Computed values

Task: estimate the TASK on r2SCAN geometries result for diamond (Fd-3m) with In on 1.56% of the C sites (2.8×10²¹ cm⁻³) (periodic array of neutral dopants, at the undoped r2SCAN lattice, no spin-orbit coupling) (remark: not checked against measurements; its carriers are neither clearly free nor bound; the valence band edge is ill-defined).
Answer: computed average position of the spin-majority impurity-derived gap band with respect to the valence band top 0.59 eV, computed low-energy edge of the spin-majority impurity band (IB) in the forbidden gap, measured from the VB top 0.38 eV, computed in-gap IB maximum, E$_{max}$ − E$_v$ (majority spin) 0.96 eV, electron occupancy of the in-gap impurity band in the majority-spin channel 98 %, In contribution to the majority-spin impurity band in the band gap 23 % and fraction of the majority-spin in-gap impurity band localized on the nearest neighbors of In 33 %

Task: estimate the DFT (r2SCAN) result for 3C-SiC (F-43m) with Zn on 1.56% of the Si sites (7.6×10²⁰ cm⁻³) (periodic array of neutral dopants, at the undoped r2SCAN lattice, no spin-orbit coupling) (remark: not checked against measurements; the valence band edge is ill-defined).
Answer: computed average position of the spin-majority impurity-derived gap band with respect to the valence band top 0.06 eV, computed low-energy edge of the spin-majority impurity band (IB) in the forbidden gap, measured from the VB top -0.01 eV, computed in-gap IB maximum, E$_{max}$ − E$_v$ (majority spin) 0.14 eV, electron occupancy of the in-gap impurity band in the majority-spin channel 100 %, Zn contribution to the majority-spin impurity band in the band gap 9 % and fraction of the majority-spin in-gap impurity band localized on the nearest neighbors of Zn 25 %

Q: What does TASK on r2SCAN geometries give for cubic BN (F-43m) with Zn on 3.12% of the B sites (2.7×10²¹ cm⁻³) (periodic array of neutral dopants, at the undoped r2SCAN lattice, no spin-orbit coupling) (remark: not checked against measurements; its carriers are neither clearly free nor bound; the valence band edge is ill-defined)?
A: The computed average position of the spin-majority impurity-derived gap band with respect to the valence band top is 0.10 eV, the computed low-energy edge of the spin-majority impurity band (IB) in the forbidden gap, measured from the VB top is -0.06 eV, the computed in-gap IB maximum, E$_{max}$ − E$_v$ (majority spin) is 0.32 eV, the electron occupancy of the in-gap impurity band in the majority-spin channel is 97 %, the Zn contribution to the majority-spin impurity band in the band gap is 15 % and the fraction of the majority-spin in-gap impurity band localized on the nearest neighbors of Zn is 33 %.

Q: What does DFT (r2SCAN) give for S-substituted AlN (P63mc, N-site dopant fraction 1.39%, dopant density 6.7×10²⁰ cm⁻³) (neutral dopant array, unrelaxed cell (undoped r2SCAN lattice), site symmetry m, SOC off) (remark: not checked against measurements)?
A: The computed average position of the spin-majority impurity-derived gap band with respect to the valence band top is 4.00 eV, the computed low-energy edge of the spin-majority impurity band (IB) in the forbidden gap, measured from the VB top is 3.89 eV, the computed in-gap IB maximum, E$_{max}$ − E$_v$ (majority spin) is 4.04 eV, the electron occupancy of the in-gap impurity band in the majority-spin channel is 100 %, the S contribution to the majority-spin impurity band in the band gap is 0.0 % and the fraction of the majority-spin in-gap impurity band localized on the nearest neighbors of S is 21 %.

Q: What does LAK on r2SCAN geometries give for Ge-substituted AlN (P63mc, Al-site dopant fraction 1.39%, dopant density 6.7×10²⁰ cm⁻³) (regularly spaced neutral dopants, constrained to the pristine r2SCAN cell, no SO coupling) (remark: not checked against measurements)?
A: The computed average position of the spin-majority impurity-derived gap band with respect to the valence band top is 4.01 eV, the computed low-energy edge of the spin-majority impurity band (IB) in the forbidden gap, measured from the VB top is 3.93 eV, the computed in-gap IB maximum, E$_{max}$ − E$_v$ (majority spin) is 4.04 eV, the electron occupancy of the in-gap impurity band in the majority-spin channel is 100 %, the Ge contribution to the majority-spin impurity band in the band gap is 35 % and the fraction of the majority-spin in-gap impurity band localized on the nearest neighbors of Ge is 51 %.

Q: What does DFT (r2SCAN) give for Bi-substituted 4H-SiC (P63mc, dopant concentration 3.8×10²⁰ cm⁻³, 0.781% of Si positions) (ordered neutral k-site dopants, 4 C neighbors, undoped-host lattice (r2SCAN), site sym. 3m, w/o SOC) (remark: not checked against measurements; another form is close in energy, and other methods may prefer it)?
A: The computed average position of the spin-majority impurity-derived gap band with respect to the valence band top is 2.41 eV, the computed low-energy edge of the spin-majority impurity band (IB) in the forbidden gap, measured from the VB top is 2.16 eV, the computed in-gap IB maximum, E$_{max}$ − E$_v$ (majority spin) is 2.54 eV, the electron occupancy of the in-gap impurity band in the majority-spin channel is 86 %, the Bi contribution to the majority-spin impurity band in the band gap is 29 % and the fraction of the majority-spin in-gap impurity band localized on the nearest neighbors of Bi is 38 %.

Task: estimate the TASK on r2SCAN geometries result for Cd-substituted SiGe (F-43m, 3.12% Cd occupancy on the Si site, 7.3×10²⁰ cm⁻³) (ordered-alloy model without spin-orbit coupling, periodic arrangement of neutral dopant atoms, undoped bulk r2SCAN cell dimensions) (remark: not checked against measurements; its carriers are neither clearly free nor bound; the valence band edge is ill-defined).
Answer: computed average position of the spin-majority impurity-derived gap band with respect to the valence band top 0.10 eV, computed low-energy edge of the spin-majority impurity band (IB) in the forbidden gap, measured from the VB top -0.09 eV, computed in-gap IB maximum, E$_{max}$ − E$_v$ (majority spin) 0.37 eV, electron occupancy of the in-gap impurity band in the majority-spin channel 36 %, Cd contribution to the majority-spin impurity band in the band gap 11 % and fraction of the majority-spin in-gap impurity band localized on the nearest neighbors of Cd 29 %

Task: estimate the HSE06 on r2SCAN+rVV10 geometries result for Br-substituted 2H-MoS$_2$ (P63/mmc, 2.08% of S replaced, N_Br = 7.7×10²⁰ cm⁻³) (bulk vdW solid, neutral dopant array, undoped-host lattice parameters from r2SCAN+rVV10, site point group 3m, SOC off) (remark: not checked against measurements; another form is close in energy, and other methods may prefer it; its carriers are neither clearly free nor bound).
Answer: computed average position of the spin-majority impurity-derived gap band with respect to the valence band top 1.23 eV, computed low-energy edge of the spin-majority impurity band (IB) in the forbidden gap, measured from the VB top 1.00 eV, computed in-gap IB maximum, E$_{max}$ − E$_v$ (majority spin) 1.30 eV, electron occupancy of the in-gap impurity band in the majority-spin channel 50 %, Br contribution to the majority-spin impurity band in the band gap 8 % and fraction of the majority-spin in-gap impurity band localized on the nearest neighbors of Br 61 %

Task: estimate the LAK on r2SCAN geometries result for 3C-SiC (F-43m) with Tl on 3.12% of the Si sites (1.5×10²¹ cm⁻³) (periodic array of neutral dopants, at the undoped r2SCAN lattice, no spin-orbit coupling) (remark: not checked against measurements; its carriers are neither clearly free nor bound; the valence band edge is ill-defined).
Answer: computed average position of the spin-majority impurity-derived gap band with respect to the valence band top 0.11 eV, computed low-energy edge of the spin-majority impurity band (IB) in the forbidden gap, measured from the VB top -0.02 eV, computed in-gap IB maximum, E$_{max}$ − E$_v$ (majority spin) 0.25 eV, electron occupancy of the in-gap impurity band in the majority-spin channel 100 %, Tl contribution to the majority-spin impurity band in the band gap 13 % and fraction of the majority-spin in-gap impurity band localized on the nearest neighbors of Tl 31 %

Q: What does TASK on r2SCAN geometries give for Pb-substituted β-Ga$_2$O$_3$ (C2/m, Pb on Ga sites, Pb/(Pb+Ga) = 8.33 at.%, 3.2×10²¹ cm⁻³) (dopants: neutral and periodic, site neighbors: 6 O, lattice: undoped r2SCAN, site symmetry: m, SOC: off) (remark: not checked against measurements; its carriers are neither clearly free nor bound)?
A: The computed average position of the spin-majority impurity-derived gap band with respect to the valence band top is 2.47 eV, the computed low-energy edge of the spin-majority impurity band (IB) in the forbidden gap, measured from the VB top is 1.96 eV, the computed in-gap IB maximum, E$_{max}$ − E$_v$ (majority spin) is 2.64 eV, the electron occupancy of the in-gap impurity band in the majority-spin channel is 99 %, the Pb contribution to the majority-spin impurity band in the band gap is 39 % and the fraction of the majority-spin in-gap impurity band localized on the nearest neighbors of Pb is 51 %.